Calculated properties

hybrid DFT (HSE06) gives a random alloy of La0.25Y0.75ScO3 [Pnma] a calculated band gap including spin-orbit coupling of 6.08 eV and a calculated band gap bowing parameter of 0.61 eV.